Calculated properties

Titanium at the boron position (Ti_B) in cubic boron monoarsenide (charge state -1, 2 unpaired electrons, off-site Ti resembling a vacancy-interstitial pair, free-carrier scattering neglected, defect concentration 1 × 10²⁰ cm⁻³) was studied in HSE06 (partly with r2SCAN force constants) + T-matrix and Boltzmann transport (remark: the same calculation in r2SCAN missed its lab check on dopants that give free carriers; leaves out scattering by the defect's spin or reorientation; from a small supercell, whose images affect the defect strongly), where its suppression of the phonon thermal conductivity at room temperature equals 94 % and its added lattice thermal resistivity Δ(1/κL) at room temperature equals 9.5 m K/kW. Bi on In's site in bixbyite In2O3 (Ia-3) (C2-symmetric In site, charge +2, no free-carrier scattering, 1e20 defects/cm³) was studied in PBEsol (partly with r2SCAN force constants) + T-matrix and Boltzmann transport (remark: the same calculation in r2SCAN missed its lab check on dopants that give free carriers; the defect's scattering is probably a little low), where its suppression of the phonon thermal conductivity at room temperature equals 8.9 % and its added lattice thermal resistivity Δ(1/κL) at room temperature equals 7.6 m K/kW.